With GFN1-xTB (tight binding), we obtain for NbMoSe4 [Cm, No. 8] (+1.5% strain along [100], no Poisson relaxation) a density of electronic states g(E) within roughly 0.2 eV on either side of the Fermi level of 0.718 states/eV per atom, an E(ε) − E(0) of 1.481 meV atom⁻¹ and a σ (uniaxial, tension positive) of 1.621 GPa.
With DFT (PBE), we obtain for Cr2PAs [Pmn2_1, No. 31] (+2% uniaxial strain parallel to [010]) (remark: doubtful) a density of electronic states g(E) within roughly 0.2 eV on either side of the Fermi level of 0.927 states/eV per atom and an E(ε) − E(0) of 2.320 meV atom⁻¹.
With MS2, we obtain for PbSiCSn [Pmm2, No. 25] a density of electronic states g(E) within roughly 0.2 eV on either side of the Fermi level of 0.262 states/eV per atom and a mean Fermi velocity ⟨v_F⟩ of 8.606 10⁵ m/s.
Calculations on FeCoPt [C2/m] (+2% biaxial strain in the (100) plane) with DFT (PBEsol) yield a density of electronic states g(E) within roughly 0.2 eV on either side of the Fermi level of 0.953 states/eV per atom, a spin polarization ratio near the Fermi energy of -64.36 %, a maximum spin magnetic moment on a single atom of 2.769 Bohr magnetons and a mean in-plane stress (negative in compression) of 7.440 GPa.
Calculations on Ta4MoC5 [R-3m] with DFT (PBEsol) yield a density of electronic states g(E) within roughly 0.2 eV on either side of the Fermi level of 0.360 states/eV per atom.
With DFT (PBE), we obtain for WMoPt2 [Pm, No. 6] (+3% uniaxial strain parallel to [001]) a density of electronic states g(E) within roughly 0.2 eV on either side of the Fermi level of 0.781 states/eV per atom.
Calculations on Sr2RuSnO6 [I4/m, No. 87] (external pressure of 2.5 GPa) with vdW-DF yield a density of electronic states g(E) within roughly 0.2 eV on either side of the Fermi level of 0.495 states/eV per atom, a spin polarization ratio near the Fermi energy of -99.86 % and a maximum spin magnetic moment on a single atom of 1.341 Bohr magnetons.
Calculations on Co2Ni [P-3m1, No. 164] with vdW-DF-C09 yield a density of electronic states g(E) within roughly 0.2 eV on either side of the Fermi level of 0.984 states/eV per atom, a mean Fermi velocity ⟨v_F⟩ of 3.249 10⁵ m/s, a spin polarization ratio near the Fermi energy of -67.08 % and a maximum spin magnetic moment on a single atom of 1.594 Bohr magnetons.
With vdW-DF-C09, we obtain for TaS2 [R-3m, No. 166] (-1.5% equibiaxial strain in (0001)) a density of electronic states g(E) within roughly 0.2 eV on either side of the Fermi level of 0.447 states/eV per atom, an E(ε) − E(0) of 5.404 meV atom⁻¹ and a mean in-plane stress (negative in compression) of -3.312 GPa.
With SCAN, we obtain for SnSi3CGe3 [Amm2, No. 38] (+1% uniaxial strain parallel to [010]) a density of electronic states g(E) within roughly 0.2 eV on either side of the Fermi level of 0.228 states/eV per atom.
With DFT (PBE), we obtain for Nb2Se3 [P2_1/m, No. 11] a density of electronic states g(E) within roughly 0.2 eV on either side of the Fermi level of 0.493 states/eV per atom.
With DFT (LDA), we obtain for Li3Cd [Fm-3m, No. 225] (+1.5% uniaxial strain parallel to [111]) (remark: doubtful: the k-mesh, or the interpolation on it, may be too coarse) a density of electronic states g(E) within roughly 0.2 eV on either side of the Fermi level of 0.449 states/eV per atom and a mean Fermi velocity ⟨v_F⟩ of 7.704 10⁵ m/s.
With DFT (r2SCAN), we obtain for Cu3Au-type Ni3Mn a density of electronic states g(E) within roughly 0.2 eV on either side of the Fermi level of 0.453 states/eV per atom, a mean Fermi velocity ⟨v_F⟩ of 4.253 10⁵ m/s, a spin polarization ratio near the Fermi energy of -29.08 % and a maximum spin magnetic moment on a single atom of 3.564 Bohr magnetons. In experiments on it, the ordered moment is 3.18 μB (Cu3Au type, ordered, for Mn, 298 K, neutron diffraction).
Calculations on FeB-type HfSi (+0.5% equibiaxial strain in (001)) with DFT (PBEsol) yield a density of electronic states g(E) within roughly 0.2 eV on either side of the Fermi level of 0.221 states/eV per atom, an E(ε) − E(0) of 0.771 meV atom⁻¹ and a mean in-plane stress (negative in compression) of 1.645 GPa.
With DFT (PBEsol), we obtain for TiWRu2 [P4/mmm, No. 123] (-3% equibiaxial strain in (001)) a density of electronic states g(E) within roughly 0.2 eV on either side of the Fermi level of 0.682 states/eV per atom and a mean Fermi velocity ⟨v_F⟩ of 5.007 10⁵ m/s.
With DFT (PBE), we obtain for Sr2LaTaAs4 [C2/m] a density of electronic states g(E) within roughly 0.2 eV on either side of the Fermi level of 0.206 states/eV per atom.
With PW91, we obtain for PdCuSn8 [C222] a density of electronic states g(E) within roughly 0.2 eV on either side of the Fermi level of 0.426 states/eV per atom.
With RPBE, we obtain for PbH4 [Cmcm, No. 63] a density of electronic states g(E) within roughly 0.2 eV on either side of the Fermi level of 0.167 states/eV per atom.
With DFT (PBE), we obtain for La2YTiO6 [P3m1, No. 156] a density of electronic states g(E) within roughly 0.2 eV on either side of the Fermi level of 0.235 states/eV per atom, a spin polarization ratio near the Fermi energy of 99.94 % and a maximum spin magnetic moment on a single atom of 0.894 Bohr magnetons.
Calculations on SbBN2 [C2/m, No. 12] with DFT (LDA) yield a density of electronic states g(E) within roughly 0.2 eV on either side of the Fermi level of 0.146 states/eV per atom.
Calculations on AlB2-type YB2 (+1.5% strain along [1-100], no Poisson relaxation) with rSCAN yield a density of electronic states g(E) within roughly 0.2 eV on either side of the Fermi level of 0.281 states/eV per atom, a mean Fermi velocity ⟨v_F⟩ of 6.558 10⁵ m/s, an E(ε) − E(0) of 2.978 meV atom⁻¹ and a σ (uniaxial, tension positive) of 5.298 GPa.
With DFT (PBE), we obtain for Zr5C2N3 [R-3m, No. 166] a density of electronic states g(E) within roughly 0.2 eV on either side of the Fermi level of 0.238 states/eV per atom.
With vdW-DF-C09, we obtain for CsCl-type LiAg [Pm-3m] (+2% uniaxial strain along [110], other dimensions held) a density of electronic states g(E) within roughly 0.2 eV on either side of the Fermi level of 0.289 states/eV per atom, an E(ε) − E(0) of 2.006 meV atom⁻¹ and a σ (uniaxial, tension positive) of 1.981 GPa.
Calculations on Al4NPSb2 [R3m, No. 160] (external pressure of 1 GPa) with r2SCAN+SOC yield a density of electronic states g(E) within roughly 0.2 eV on either side of the Fermi level of 0.091 states/eV per atom.